{"compound": "LaMnBiO₆", "space_group": "P312", "method": "HSE06", "remark": "not the ground state", "maximum site-projected spin moment [μB]": 2.753}
{"compound": "TiVI₆", "space_group": "P-31m", "system": "on the lattice of ZrVI6", "method": "r2SCAN", "maximum site-projected spin moment [μB]": 2.517}
{"compound": "α-AuO₂F₆", "system": "at 2 GPa", "method": "SCAN+rVV10", "maximum site-projected spin moment [μB]": 0.441}
{"compound": "PbFe₂I₆", "space_group": "C2/m", "method": "BEEF-vdW", "maximum site-projected spin moment [μB]": 3.401}